Q: What does r2SCAN+rVV10 give for triclinic C<sub>9</sub>H<sub>16</sub>N<sub>2</sub>O<sub>3</sub> (P-1)?
A: The electron density-of-states effective mass is 5.0 m_0, the conduction-band effective DOS at 300 K is 2.8e+20 cm^-3, the energy offset of the second conduction band from the first is 0.14 eV, the hole effective mass m<sub>p</sub>* is 8.7 m_0, the m*<sub>DOS</sub>,h is 8.9 m_0 and the N<sub>V</sub> (300 K) is 6.7e+20 cm^-3.

Q: What does r2SCAN give for monoclinic Sr<sub>2</sub>AgP<sub>2</sub>O<sub>8</sub> (C2/m)?
A: The electron density-of-states effective mass is 5.0 m_0, the conduction-band effective DOS at 300 K is 2.8e+20 cm^-3, the energy separation to the next conduction band of the same spin is 3.30 eV, the hole effective mass m<sub>p</sub>* is 3.1 m_0, the m*<sub>DOS</sub>,h is 4.9 m_0 and the N<sub>V</sub> (300 K) is 2.7e+20 cm^-3.